Calculated properties

Within rVV10, Mo₃SnS₈ [#187] (remark: doubtful: the gap is so narrow that the bands may be crossed or inverted) is found to have a calculated electronic band gap of 0.02 eV.
ordered GeS₀.₅Se₀.₅ [#166] was studied in DFT-PBEsol, where its density ρ equals 5.258 g/cm³, its average nearest-neighbor distance ⟨dNN⟩ equals 2.716 angstrom, its lattice parameter along the a axis equals 3.855 angstrom, its length of lattice vector c equals 37.73 angstrom and its Ge-site bond length averaged over the 6 nearest neighbours equals 2.726 angstrom.
Within DFT-PBE, Cr5B4C2 [Cmmm] is found to have a largest single-site spin moment (m_max) of 1.550 Bohr magnetons.
InGaAlN3 [P3m1] (+0.75% biaxial strain in the (0001) plane) was studied in DFT-PBEsol, where its lattice parameter along the a axis equals 3.292 angstrom, its length of lattice vector c equals 15.99 angstrom, its density ρ equals 5.608 g/cm³, its average nearest-neighbor distance ⟨dNN⟩ equals 1.963 angstrom, its shortest center-to-vertex distance in the N coordination polyhedron equals 1.887 angstrom and its largest N–ligand distance in the first coordination shell equals 2.191 angstrom.